Zn2BeO3 [Cmc21] by BSE on r²SCAN => X-ray linear dichroism (XLD) at the oxygen K edge 0.80 Mb, energy of the first O K-edge peak below the conduction band minimum (BSE) -1.9 eV
Sr2Au2Sn [P4/mbm] by r²SCAN => shear modulus G 14 GPa, Young modulus 37 GPa